When Zn₂SeTe (R3m) is calculated with mBEEF, the enthalpy of formation is -0.6 eV/atom. We ran HSE06+D3(BJ) on Pd₄Se₃S₅ (P3m1) and found that its calculated bandgap is 0.0 eV. When Bi₄As₂Se₃ (P-3m1) (under uniaxial strain of -1% in the [1-100] direction) is calculated with B3LYP, the calculated bandgap is 1.1 eV. We ran TM on RbAuC₂ (P4/mmm) and found that its enthalpy of formation is 0.3 eV/atom. When Pd₂P (Fm-3m) is calculated with PBEsol, the V/N is 15 Å^3/atom. When Sc₂S₂Se (Immm) is calculated with r2SCAN, the V/N is 23 Å^3/atom. When Sc₃HfSn₂N₂ (P3m1) is calculated with PBEsol (remark: without LO-TO splitting), the ω_max(Γ) is 522 cm^-1. We ran r2SCAN on ScAsSe3 (P21/m) and found that its orientationally averaged effective hole mass (harmonic average) is 0.379 m_e, its modulus of rigidity (Hill average) is 18.27 GPa, its aggregate Young's modulus Y (VRH) is 47.50 GPa, its polycrystalline Poisson's ratio ν (Hill average) is 0.300 and its longitudinal wave velocity of the polycrystalline aggregate is 3.663 km s⁻¹. We ran HSE06 on RbNCO (R3m) and found that its calculated minimum direct band gap is 5.865 eV. We ran HSE06 on TaPd (P4/mmm) (remark: doubtful: it includes the strain energy of another functional's geometry) and found that its enthalpy of formation is -0.4 eV/atom. When chromium(III) selenide (R-3c) is calculated with r2SCAN, the lowest optical phonon frequency at Γ (imaginary shown as negative) is 115.2 cm^-1. When Ba₃Hg₂Cd₂As₄ (P-3m1) is calculated with r2SCAN, the bulk modulus B is 44 GPa.